DFT results

formula; symmetry; functional; result
BaPb4TeS4; Imm2; PET-OMat-S (machine-learned potential); ω_max(Γ) of the simulation cell 219.3 cm⁻¹
Ni2In3Sn; Pn-3m; LDA; ω_max(Γ) of the simulation cell 208.7 cm⁻¹
La4ZnCdAs8; I-42m; PET-MAD-S 1.6 (machine-learned potential); ω_max(Γ) of the simulation cell 204.8 cm⁻¹
La2Al2SiGeO10; C2; PBEsol; ω_max(Γ) of the simulation cell 901.4 cm⁻¹
CsTaAs2O8; C2/m; SevenNet-l3i5 (machine-learned potential); ω_max(Γ) of the simulation cell 955.3 cm⁻¹
CuAgAu2In2Al2Te8; C2; PBEsol; "ω_max(Γ) of the simulation cell 313.0 cm⁻¹; CuAuInAlTe4–AgAuInAlTe4 mixing energy (I-4 endmembers as reference) 2.458 meV/atom"
Pb8Sn2S8TeSe; Amm2; PET-MAD-S 1.6 (machine-learned potential); ω_max(Γ) of the simulation cell 249.2 cm⁻¹
Ti4Pd3Pt; Fmm2; PET-OMAD-S (machine-learned potential); "ω_max(Γ) of the simulation cell 262.2 cm⁻¹; TiPt–TiPd mixing energy (Pmma endmembers as reference) -6.041 meV/atom"
Na3Li2RuO4; C2; SevenNet-0 (machine-learned potential); ω_max(Γ) of the simulation cell 534.0 cm⁻¹
Zn2GeO4; R-3; r2SCAN+D3(BJ); ω_max(Γ) of the simulation cell 804.5 cm⁻¹
Zn3Ta2NbF18; Immm; PET-MAD-S 1.6 (machine-learned potential); ω_max(Γ) of the simulation cell 634.5 cm⁻¹
K2Hf2BrCl5; Amm2; MACE-MPA-0 (machine-learned potential); ω_max(Γ) of the simulation cell 234.6 cm⁻¹
Cs4La4Bi4SeS; Cmmm; PET-OMat-S (machine-learned potential); "ω_max(Γ) of the simulation cell 289.9 cm⁻¹; Cs2La2Bi2S–Cs2La2Bi2Se mixing energy (I4/mmm endmembers as reference) -0.692 meV/atom"
Mo2TaNb3Al2C6; Pm; PET-MAD-S 1.6 (machine-learned potential); "ω_max(Γ) of the simulation cell 746.5 cm⁻¹; MoNb2AlC3–MoTa2AlC3 mixing energy (R3m endmembers as reference) -2.416 meV/atom"
V2CrC2; Cmc21; PET-OMat-S (machine-learned potential); "ω_max(Γ) of the simulation cell 743.6 cm⁻¹; Cr3C2–V3C2 mixing energy (Cmcm endmembers as reference) 18.91 meV/atom"
Ca2MgV2O8; R-3m; SevenNet-l3i5 (machine-learned potential); ω_max(Γ) of the simulation cell 979.7 cm⁻¹
MgMn4ZnSe6; Amm2; SevenNet-0 (machine-learned potential); ω_max(Γ) of the simulation cell 255.4 cm⁻¹
La3Ni2N3SbP; Cmcm; PET-OMat-S (machine-learned potential); "ω_max(Γ) of the simulation cell 735.9 cm⁻¹; La3Ni2N3P2–La3Ni2N3Sb2 mixing energy (I4/mmm endmembers as reference) 10.41 meV/atom"
Cs2KLi3Se3O12; Imm2; SevenNet-0 (machine-learned potential); ω_max(Γ) of the simulation cell 914.6 cm⁻¹
Sc4Si3GeO14; P1; SevenNet-0 (machine-learned potential); "ω_max(Γ) of the simulation cell 1138 cm⁻¹; Sc2Si2O7–Sc2Ge2O7 mixing energy (P21/c endmembers as reference) 3.674 meV/atom"
CsInF3; R-3; SevenNet-l3i5 (machine-learned potential); ω_max(Γ) of the simulation cell 424.8 cm⁻¹
Sc2AgAuSn2S8; Imm2; r²SCAN; "ω_max(Γ) of the simulation cell 361.3 cm⁻¹; ScAgSnS4–ScAuSnS4 mixing energy (Imma endmembers as reference) -0.226 meV/atom"
Rb2CaZn2Se2S2; Cm; r2SCAN+D4; "ω_max(Γ) of the simulation cell 321.6 cm⁻¹; Rb2CaZn2Se4–Rb2CaZn2S4 mixing energy (C2/m endmembers as reference) 5.470 meV/atom"
In2AsSb; P-4m2; PBEsol; ω_max(Γ) of the simulation cell 198.7 cm⁻¹